(100) IrAsTe surface in Pmn2_1, no. 31, 13.8 Å thick layer / PET-OMat-S+D3(BJ) (machine-learned potential) / γ_surf 1.66 J m-2
BaGe3Se4 in Pm / LDA / calculated band gap E_g 0.55 eV
CdPd8Te6 in P1, far pair / HSE06 (remark: doubtful: it includes the strain energy of another functional's geometry) / pair interaction energy (negative = attractive) 0.109 eV
(101) Mg2Au2Ag surface in P4/mbm, no. 127, 11.9 Å thick layer / HSE06 / calculated band gap E_g 0.00 eV